Simulation summary

HSE12 predicts that Ge_Pt in L12 Pt3Co (1 in every 24 substituted) has a density of states within about 0.4 eV of the Fermi energy of 0.425 states/eV per atom, a spin polarization near the Fermi level of 1.07 %, a total spin moment ms of the cell of 24.74 μB and a maximum site-projected spin moment of 2.555 μB.
SOGGA11-X predicts that stannite CZGeSe has a theoretical energy separation between the highest filled and lowest empty states of 2.641 eV.
HISS+SOC gives the (110) surface of Sn2Pb2S3Se [P4mm] (14.7 Å slab) an electron affinity of 3.64 eV.
MACE-MPA-0 (machine-learned potential) predicts that Gd_Sr in distrontium copper trioxide (Sr2CuO3) [Immm] (1 in every 10 substituted) has a substitution energy of -1.77 eV.
rev-vdW-DF2 predicts that the (110) surface of RuMo2Ti2 [I4/mmm] (4.4 Å slab) has a work function Φ of 4.59 eV.
AK13 predicts that N substituting for O (2-fold site) in CaP2O4H4 [C2/c] (1 in 16) has a theoretical widest gap in the density of states around EF of 4.245 eV and a theoretical energy separation between the highest filled and lowest empty states of 2.507 eV.
r²SCAN gives Vac_N⁰ in PtY2N2 [I4/mmm] (relative to the pure elements, supercell of 25 atoms) a ΔEf of 2.44 eV.
PBEsol predicts that the (010) surface of KCNSe [P21/c] (7.5 Å slab) has an electron affinity of 1.65 eV.
TASK predicts that the (100) surface of YBiSe [P4/nmm] (10.6 Å film) (remark: doubtful) has a density of states within about 0.2 eV of the Fermi energy of 0.185 states/eV per atom.
HISS+SOC gives a (010) slab of GaIrYLa (≈10-Å-thick layer with the outermost Ga substituted by Al, indices in the ordered crystal's lattice basis) a density of states within about 0.2 eV of the Fermi energy of 0.579 states/eV per atom.
PBEsol predicts that Sc2PBi [R3m] has a density of states within about 0.4 eV of the Fermi energy of 0.653 states/eV per atom.
r²SCAN predicts that the (11-20) surface of CaRbCO3F [P-6m2] (12.8 Å slab) has an ionization energy of 5.81 eV.